Computed values

When MnGeTeO6 [P-31c] is calculated with r2SCAN+U, the number of electrons in occupied 5s states per Te atom is 0.7, the tellurium 5s band centre (filled states only, valence band top at zero) is -10.38 eV, the number of electrons in occupied 5p states per Te atom is 1.3, the tellurium 5p band centre (filled states only, valence band top at zero) is -6.12 eV, the number of electrons in occupied 2p states per O atom is 5.0 and the oxygen 2p band centre (filled states only, valence band top at zero) is -3.40 eV.